{"formula": "tetragonal Fe3CoPtNi", "sg": "P4mm, no. 99", "xc": "EAM (force field)", "remark": "doubtful: it relaxed to a cell whose proportions differ from the given one's by over 8%", "elastic modulus C44 [GPa]": 120.6, "VRH Poisson's ratio": 0.342}
{"formula": "layered LiNbO2", "xc": "HSE06@PBE", "calculated E_g [eV]": 2.4}
{"formula": "monoclinic CoAl", "sg": "C2/m, no. 12", "case": "+2% equibiaxial strain in (010), other strain components zero", "xc": "PBE", "total magnetic moment per atom [μ_B/atom]": 0.2}
{"formula": "rhombohedral SnSi4C5", "sg": "R3m, no. 160", "xc": "GFN1-xTB (tight binding)", "bulk modulus [GPa]": 199}
{"formula": "monoclinic GaAlAs2", "sg": "Cm, no. 8", "case": "ordered, space group Cm", "xc": "PBEsol", "calculated E_g [eV]": 0.6}
{"formula": "ScGaAlN3", "sg": "I4mm", "xc": "PBE", "ΔH_f [eV atom⁻¹]": -1.0}
{"formula": "rhombohedral Mg3ZnS4", "sg": "R-3m, no. 166", "xc": "PBEsol", "theoretical density [g/cm^3]": 3.260, "average nearest-neighbor distance [Å]": 2.561, "cell parameter a [Å]": 3.636, "c [Å]": 35.58, "average distance from the S site to its 6 nearest neighbors [Å]": 2.570}
{"formula": "monoclinic InAl2N3", "sg": "Cc, no. 9", "case": "ε_biax = -2.25% in the (001) plane", "xc": "PBE", "electron effective mass m* [m₀]": 0.25}
{"formula": "TiTe", "sg": "Fm-3m", "xc": "WC", "remark": "not the ground state; doubtful", "⟨v_F⟩ [10⁵ m/s]": 2.662}
{"formula": "SrHgTe2", "sg": "R-3m", "xc": "PET-MAD-S 1.6 (machine-learned potential)", "remark": "without LO-TO splitting", "highest optical phonon frequency at Γ [cm-1]": 126}
{"formula": "monoclinic HfZrS4", "sg": "P2_1/m, no. 11", "xc": "PET-OMat-S (machine-learned potential)", "remark": "without LO-TO splitting", "highest optical phonon frequency at Γ [cm-1]": 342}
{"formula": "hexagonal CrAl5", "sg": "P6_322, no. 182", "xc": "PBE", "atomic volume [Å^3/atom]": 15}
{"formula": "W2Nb2Se7Te", "sg": "P3m1", "xc": "GFN1-xTB (tight binding)", "calculated E_g [eV]": 0.0}
{"formula": "monoclinic Ir3Te5Se", "sg": "Cm, no. 8", "xc": "r2SCAN", "electronic density of states near the Fermi level (within about 0.2 eV) [states/eV per atom]": 0.178}
{"formula": "Pb3AsPO8", "sg": "R3m", "case": "at 8 GPa", "xc": "LDA", "remark": "doubtful", "hole effective mass (harmonic mean over directions) [m₀]": 1.430}
{"formula": "tetragonal YSc2InN4", "sg": "I-4m2, no. 119", "xc": "MACE-MPA-0 (machine-learned potential)", "ΔH_f [eV atom⁻¹]": -1.3}
{"formula": "GaAlN2", "sg": "P3m1", "case": "+1.5% biaxial strain in the (11-20) plane, other dimensions held", "xc": "PBE", "average nearest-neighbor distance [Å]": 1.941, "shortest N–neighbor distance in the first coordination shell [Å]": 1.930, "d_max from N to its first coordination shell [Å]": 2.009}
{"formula": "hexagonal InTe", "sg": "P-6m2, no. 187", "case": "ε_biax = -1.5% in the (0001) plane", "xc": "PBE+D3(BJ)", "remark": "doubtful", "electron effective mass m* [m₀]": 0.34, "expt.": "unstrained InTe (tetragonal, I4/mcm): electron mass 0.09 m_e"}
{"formula": "cubic Fe3Co", "sg": "Pm-3m, no. 221", "xc": "EAM (force field)", "atomic volume [Å^3/atom]": 12}
{"formula": "L12 Pt3Ag", "case": "ε_biax = +1.5% in the (110) plane", "xc": "WC", "calculated E_g [eV]": 0.0}
{"formula": "tetragonal Li12TeMoN8", "sg": "P-4m2, no. 115", "xc": "PBEsol", "remark": "doubtful", "electron effective mass m* [m₀]": 0.80}
{"formula": "tetragonal NbAl", "sg": "P4/mmm, no. 123", "xc": "MACE-MPA-0 (machine-learned potential)", "elastic modulus C44 [GPa]": 102.8, "VRH Poisson's ratio": 0.391, "speed of sound (longitudinal, polycrystalline) [km/s]": 6.521, "v_t (polycrystal) [km/s]": 2.758, "Debye temperature from elastic constants [K]": 362.0}
{"formula": "trigonal Sr3Hf2PbO9", "sg": "P-3m1, no. 164", "xc": "SevenNet-0 (machine-learned potential)", "softest optical mode frequency at q = 0 (negative if unstable) [cm-1]": -141.8}
{"formula": "orthorhombic HfZr3Ti2N6", "sg": "Amm2, no. 38", "case": "+3% equibiaxial strain in (001), other strain components zero", "xc": "r2SCAN", "electronic density of states near the Fermi level (within about 0.4 eV) [states/eV per atom]": 0.391, "strain energy E_s [meV per atom]": 38.46, "mean in-plane stress (negative in compression) [GPa]": 17.24}